DFT results

With LAK on r2SCAN geometries, we obtain for Si₃Ge (P-4m2) with a substitutional Ti concentration of 7.5×10²⁰/cm³ (6.25% of Ge lattice sites) (long-range-ordered alloy, regularly spaced neutral dopants, constrained to the pristine r2SCAN cell, no SO coupling) (remark: not checked against measurements) a centre of the Ti d level in the conduction band measured from the top of the valence band of 1.47 eV, an energy above the valence band edge of the bottom of the conduction-band Ti d level of 0.89 eV, a Ti d-level top in the CB (relative to VBM) of 2.63 eV, a filling fraction of the Ti d band within the conduction band of 0.0 % and a Ti-projected weight of the Ti d resonance in the conduction band of 57 %.